Calculated properties

formula	system	theory	nearest-neighbor Ni-S distance (charge state +1) [Å]
3R-MoS$_{2}$	nickel interstitial	hybrid DFT (HSE06)	2.12